When ThSe (space group Fm-3m) is calculated with r2SCAN+rVV10, the DOS at EF is 0.71 per eV per atom.

We ran r2SCAN+rVV10 on YbLu2Po4 (space group P2/m, no. 10) and found that its DOS at EF is 0.18 per eV per atom.

When Ru2VGa (space group P4/mmm, no. 123) is calculated with r2SCAN meta-GGA, the DOS at EF is 0.47 per eV per atom.

We ran r2SCAN meta-GGA on Ba3In8Ga3 (space group C2/m, no. 12) and found that its DOS at EF is 0.43 per eV per atom.

When Au7GaAl2 (space group C2/c, no. 15) is calculated with r2SCAN meta-GGA, the DOS at EF is 0.26 per eV per atom.

When Ba4In3Sn (space group Pmm2, no. 25) is calculated with r2SCAN meta-GGA, the DOS at EF is 0.62 per eV per atom.

When YB2C2 (space group P4/mbm, no. 127) is calculated with r2SCAN meta-GGA, the DOS at EF is 0.18 per eV per atom.

We ran r2SCAN meta-GGA on SrPdSn2 (space group R-3m, no. 166) and found that its DOS at EF is 0.30 per eV per atom.

We ran r2SCAN+rVV10 on Tl3YbSe3 (space group P21/m) and found that its DOS at EF is 0.41 per eV per atom.

We ran r2SCAN meta-GGA on Nb2CrCo3 (space group R-3m, no. 166) and found that its DOS at EF is 0.96 per eV per atom.

We ran r2SCAN meta-GGA on SrTiNiP2 (space group I-4m2) and found that its DOS at EF is 0.099 per eV per atom.

When Hf2SnC MAX phase (space group P63/mmc) is calculated with r2SCAN meta-GGA, the DOS at EF is 0.37 per eV per atom.